When C on Ge's site next to N on Ge's site in diamond-cubic Ge [Fd-3m] (at the measured lattice, charge 0, spin 1/2, about C3v symmetry, nucleus: Ge with 4 Ge at 2.44 to 2.47 Å, 3.54 Å from the atom with the most spin, mean of 3 alike) is calculated with HSE06 (remark: the isotropic part lacks core polarization), the isotropic ⁷³Ge hyperfine coupling a is -14.0 MHz and the axial ⁷³Ge hyperfine coupling b (A∥ = a + 2b) is -2.73 MHz.